Simulation summary

| Crystal | Symmetry | System | Functional | Result |
|---|---|---|---|---|
| SnGe3Si6 | I-4m2, #119 | -3% uniaxial strain along [110] | optB88-vdW | energy relative to the unstrained cell 6.209 meV/atom; uniaxial stress, positive in tension -2.801 GPa |
| wurtzite AlP | - | +2% biaxial strain in the (0001) plane | GFN1-xTB (tight binding) | energy relative to the unstrained cell 7.760 meV/atom; mean in-plane stress, positive in tension 2.773 GPa |
| MgZnSi2Sb3P | P1 | +1.6% uniaxial strain along [001], other dimensions held | r2SCAN meta-GGA | energy relative to the unstrained cell 2.274 meV/atom; uniaxial stress, positive in tension 1.705 GPa |
| InAlSb2 | P-4m2, #115 | +1% biaxial strain in the (001) plane | PET-OMAD-S (machine-learned potential) | energy relative to the unstrained cell 1.319 meV/atom; mean in-plane stress, positive in tension 0.674 GPa |
| W | Im-3m | +1% uniaxial strain along [111], other dimensions held | EAM (force field) | energy relative to the unstrained cell 2.435 meV/atom; uniaxial stress, positive in tension 5.045 GPa |
| Mg3NSb | Pm-3m, #221 | -1.6% biaxial strain in the (001) plane | r2SCAN meta-GGA | energy relative to the unstrained cell 4.996 meV/atom; mean in-plane stress, positive in tension -3.104 GPa |
| NiAl3 | C2/m | +2% uniaxial strain along [100], other dimensions held | PET-OMAD-S (machine-learned potential) | energy relative to the unstrained cell 2.235 meV/atom; uniaxial stress, positive in tension 2.484 GPa |
| CdZn3Se3Te | Pmm2 | +2.4% uniaxial strain along [010] | DFT-LDA | energy relative to the unstrained cell 3.010 meV/atom; uniaxial stress, positive in tension 1.624 GPa |
| Ac2Lu2Te5S | Cm, #8 | -1.6% biaxial strain in the (010) plane | DFT (PBEsol) | energy relative to the unstrained cell 5.098 meV/atom; mean in-plane stress, positive in tension -1.649 GPa |
| wurtzite CdSe | P63mc, #186 | +1% biaxial strain in the (10-10) plane | mBEEF | energy relative to the unstrained cell 0.890 meV/atom; mean in-plane stress, positive in tension 0.710 GPa |
| Ba2Zn2AsSbF2 | P4mm, #99 | -1% uniaxial strain along [100] | PET-MAD-S 1.6 (machine-learned potential) | energy relative to the unstrained cell 0.565 meV/atom; uniaxial stress, positive in tension -0.796 GPa |
| CsRbGeBr4 | I4mm, #107 | +1% biaxial strain in the (110) plane | DFT (PBEsol) | energy relative to the unstrained cell 0.651 meV/atom; mean in-plane stress, positive in tension 0.280 GPa |
| Na2PdH6 | Fm-3m | +2% uniaxial strain along [001] | MS0 | energy relative to the unstrained cell 0.574 meV/atom; uniaxial stress, positive in tension 0.758 GPa |
| zinc-blende ZnO | - | +1.2% uniaxial strain along [001] | DFT-LDA | energy relative to the unstrained cell 0.231 meV/atom; uniaxial stress, positive in tension 0.713 GPa |
| Ba2SeH2 | I4/mmm, #139 | -0.5% biaxial strain in the (100) plane | r2SCAN meta-GGA | energy relative to the unstrained cell 0.324 meV/atom; mean in-plane stress, positive in tension -0.428 GPa |
| Ta4Au | I4/m, #87 | -1% biaxial strain in the (110) plane | EAM (force field) | energy relative to the unstrained cell 2.276 meV/atom; mean in-plane stress, positive in tension -1.978 GPa |
| In2Al3N5 | R-3m, #166 | -1% uniaxial strain along [11-20] | DFT (PBEsol) | energy relative to the unstrained cell 1.213 meV/atom; uniaxial stress, positive in tension -3.773 GPa |
| rock-salt PbSe | Fm-3m | +2.4% biaxial strain in the (110) plane | r2SCAN meta-GGA | energy relative to the unstrained cell 9.724 meV/atom; mean in-plane stress, positive in tension 2.128 GPa |
| PbGe8Si3 | P3m1, #156 | +1.5% shear strain between [1-100] and [11-20] | GFN1-xTB (tight binding) | energy relative to the unstrained cell 0.342 meV/atom; shear stress 0.364 GPa |
| Si3GeSn2 | I-4m2, #119 | +3% biaxial strain in the (001) plane | GFN1-xTB (tight binding) | energy relative to the unstrained cell 11.29 meV/atom; mean in-plane stress, positive in tension 2.266 GPa |
| Ga2AlP2As | Imm2, #44 | +3% biaxial strain in the (010) plane, other dimensions held | DFT (PBEsol) | energy relative to the unstrained cell 21.09 meV/atom; mean in-plane stress, positive in tension 5.150 GPa |
| In3Al2P2Sb3 | R3m | -3% biaxial strain in the (0001) plane | DFT (PBEsol) | energy relative to the unstrained cell 19.23 meV/atom; mean in-plane stress, positive in tension -3.731 GPa |
| stannite Cu2ZnSiTe4 | I-42m, #121 | +1.5% uniaxial strain along [110], other dimensions held | PET-OMAD-S (machine-learned potential) | energy relative to the unstrained cell 1.688 meV/atom; uniaxial stress, positive in tension 1.366 GPa |
| scheelite-type ZrGeO4 | - | -0.8% biaxial strain in the (100) plane | DFT (PBEsol) | energy relative to the unstrained cell 1.572 meV/atom; mean in-plane stress, positive in tension -3.057 GPa |